Computed values

At the r²SCAN level, layered hexagonal (held flat) AlN with Lu on 4.17% of the cation sites (stress-free, one quasi-random Al46Lu2N48 cell) (remark: not checked against measurements) shows an a-axis length of 3.318 Å and a c-axis lattice parameter of 4.180 Å. At the HSE06 on r2SCAN geometries level, Sn-substituted InGaZnO4 (R3m, 25% of the Ga sublattice, 3.1×10²¹ cm⁻³) (crystalline, separate Ga and Zn layers, periodic dopants (q = 0), undoped r2SCAN cell, w/o SOC) (remark: not checked against measurements) shows a number of delocalised electrons contributed per dopant of 1 and a calculated undoped host band gap of 2.996 eV. At the DD-r2SCAN + one-dimensional multiphonon theory with HSE06 coupling level, a P_{Ga} center in zinc blende AsGa (space group F-43m) (M_tot = 0 μ_B at q = +2, M_tot = 1 μ_B at q = +1) (remark: other routes probably dominate; depends on where the coupling is taken; such values missed their lab check badly, and real capture can be far faster) shows a σp (direct multiphonon, 300 K, q = +1) of 2e-20 cm². According to rev-vdW-DF2, a single Ge_Al defect 2.9 Å beneath the Al-terminated NiAl(100) surface (remark: this method missed its lab check on pure metals; the clean slab may be magnetic) has a substitution energy E_sub (Ge on the Al site, elemental solid reference states) of 1.15 eV.